First-principles data

| Crystal | System | Functional | Remark | E_vac − E_CBM(bulk) averaged over both faces [eV] |
|---|---|---|---|---|
| isolated slab with 6 metal-atom layers built from bulk P21/c HfO2 in the (010) orientation | -3% equibiaxial strain, adsorbate-free | HSE06 on r2SCAN+rVV10 geometries | not checked against measurements; the k-mesh can miss a band edge | 3.42 |
| a free-standing (010) film of 6 cation layers cut from monoclinic (P21/c) ZrO2 | with 2 × (O added as a peroxide) on each face per 27 Å² cell | HSE06 on r2SCAN+rVV10 geometries | not checked against measurements; the k-mesh can miss a band edge | 3.77 |